DFT results

With LDA, we obtain for Pt3CoSi4 in P2_1/m, No. 11 ((010) biaxial strain, ε_∥ = +3%, ε_⊥ = 0) a theoretical band gap of 0.00 eV.
With GGA-PBE, we obtain for TiNbCo4 in Pmma, No. 51 ((010) in-plane biaxial strain of +0.8%) a theoretical band gap of 0.00 eV.
Calculations on K2Ag2SeTe in P4mm (+1.6% uniaxial strain along [001]) with GGA-PBEsol yield a lattice constant a of 4.565 Å, a lattice constant c of 7.894 Å, a density of 5.053 g/cm³, a mean distance to the nearest neighbour of 3.000 Å, a shortest distance from Ag to its first shell of neighbours of 2.800 Å and a longest distance from Ag to its first shell of neighbours of 2.853 Å.
With Stillinger-Weber (force field), we obtain for Cd5S4Se in Cm, No. 8 ((010) biaxial strain, ε_∥ = +3%, ε_⊥ = 0) an energy relative to the unstrained cell of 20.31 meV/atom and a mean in-plane stress, positive in tension of 4.020 GPa.